Q: What does derived from perturbation theory for the dielectric response (r2SCAN) give for HfZrSe3S3 (Pm)?
A: The birefringence in the layer plane is 0.377.

Task: estimate the derived from perturbation theory for the dielectric response (r2SCAN) result for GaTeCl (No. 58).
Answer: birefringence in the layer plane 0.210

Task: estimate the derived from perturbation theory for the dielectric response (r2SCAN) result for PdSeO₃ (No. 11).
Answer: birefringence in the layer plane 0.144

Q: What does derived from perturbation theory for the dielectric response (r2SCAN) give for the thallium iodide TlI₃ (No. 12)?
A: The birefringence in the layer plane is 2.519.

Q: What does derived from perturbation theory for the dielectric response (r2SCAN) give for the cadmium chloride CdCl₂ (No. 166)?
A: The birefringence in the layer plane is 0.000.

Task: estimate the derived from perturbation theory for the dielectric response (r2SCAN) result for LuOAt (Pmmn).
Answer: birefringence in the layer plane 0.289

Q: What does derived from perturbation theory for the dielectric response (r2SCAN) give for AgSCN (C2/m)?
A: The birefringence in the layer plane is 0.342.

Task: estimate the derived from perturbation theory for the dielectric response (r2SCAN) result for HfNI (No. 59).
Answer: birefringence in the layer plane 0.289

Q: What does derived from perturbation theory for the dielectric response (r2SCAN) give for ScOI (No. 59)?
A: The birefringence in the layer plane is 0.354.